Calculated properties

Calculations on a Ga atom (neighbours O at 1.84, 1.85 and 1.86 Å; nearest metal Zn at 3.15 Å; 1.89 Å from the defect) with the most spin in its sphere at an O vacancy (charge +1; the missing O was bonded to 2 In and 1 Ga; nearest metals Ga at 1.9 Å, In at 1.9 Å, In at 2.5 Å, Zn at 3.2 Å and In at 3.5 Å) in amorphous InGaZnO$_{4}$ with a low mass density of 5.53 g cm⁻³ with LAK on r²SCAN geometries (remark: a learned potential made the glass; this form is never the stable one in HSE06) yield an integrated s spin density within the atom's PAW sphere of 0.053 electrons, a spin-up minus spin-down p occupancy of the atom's PAW sphere of 0.066 electrons and an atomic d spin population ρ$_{d}$ within the PAW radius of 0.014 electrons.